## the aqueous equilibrium [Ag(C2HO4)(H2O)2] ⇌ [Ag(C2O4)(H2O)2]⁻ + H⁺, ligand, in any protonation state: oxalate
DLPNO-CCSD(T)/CBS//B3LYP-D4 plus ωB97M-V/SMD solvation with no outer waters and a literature proton hydration energy results
remark: the same calculation in ωB97M-V/SMD missed its lab check; the method's mean absolute error on like measurements is 4.4 log units
pKa value at 25 °C: 5.5

## aqueous protolytic equilibrium [Ca(NH2OH)(H2O)7]²⁺ ⇄ [Ca(NH2OH)(OH)(H2O)6]⁺ + H⁺, ligand, in any protonation state: hydroxylamine
PBE0-D3(BJ)/SMD//B3LYP-D4 with 12 explicit outer waters results
remark: the same calculation in ωB97M-V/SMD missed its lab check; the method's mean absolute error on like measurements is 2.2 log units
pKa value at 25 °C: 9.5

## the aqueous equilibrium [Al(C2H4NO2)(H2O)4]²⁺ ⇌ [Al(C2H4NO2)(OH)(H2O)3]⁺ + H⁺, ligand, in any protonation state: glycinate
PBE0-D3(BJ)/SMD//B3LYP-D4 with 12 explicit outer waters results
remark: the same calculation in ωB97M-V/SMD missed its lab check; the method's mean absolute error on like measurements is 2.2 log units
pKa value at 25 °C: 2.6

## solution-phase equilibrium [Ag(C2H8N2)(H2O)2]⁺ ⇄ [Ag(C2H8N2)(OH)] + H⁺ + H2O (solvent: water), ligand, in any protonation state: ethylenediamine
r2SCAN-D4/SMD//B3LYP-D4 with no outer waters and a literature proton hydration energy results
remark: the same calculation in ωB97M-V/SMD missed its lab check; the method's mean absolute error on like measurements is 4.0 log units
pKa value at 25 °C: 11.1